DFT results

Calculations on an O atom (bonded to 1 In and 3 Zn; 3.49 Å from the defect) at an O vacancy holding one H (charge +1; as H on metal; the missing O was bonded to 3 In and 1 Zn; nearest metals Zn at 2.0 Å, In at 2.3 Å, In at 2.4 Å, In at 2.8 Å and In at 2.8 Å) in amorphous 5:1:6 indium-gallium-zinc oxide with r²SCAN (remark: such values missed their lab check; a learned potential made the glass) yield a ¹⁷O quadrupolar coupling constant C_Q of -1.54 MHz and an EFG tensor asymmetry of 0.76.
With HSE06 on r2SCAN geometries, we obtain for an O atom (bonded to 2 In and 2 Zn; 2.67 Å from the defect) at interstitial H (charge -1; as a hydroxyl; nearest metals Zn at 2.5 Å, In at 2.5 Å, Zn at 2.5 Å, Zn at 2.6 Å and In at 2.7 Å) in amorphous 2:1:3 indium-gallium-zinc oxide (remark: such values missed their lab check; a learned potential made the glass; it may ionize in a larger cell; metals trap two of the electrons, and in HSE06 such forms are almost never as stable as charge +1) a ¹⁷O quadrupolar coupling constant C_Q of -2.64 MHz.